Calculations on a Zn atom (bonded to 5 O; 3.73 Å from the defect) at an O vacancy holding two H (charge +2; as one H on metal and a hydroxyl; the missing O was bonded to 2 Ga and 1 Zn; nearest metals Ga at 1.8 Å, Ga at 1.9 Å, Zn at 2.5 Å, Zn at 3.9 Å and Ga at 3.9 Å) in amorphous InGaZnO4 (a-InGaZnO4) with LAK on r2SCAN geometries (remark: such values missed their lab check; a learned potential made the glass; the sign means little, as η is near 1) yield a quadrupole coupling C_Q of ⁶⁷Zn of 28.9 MHz.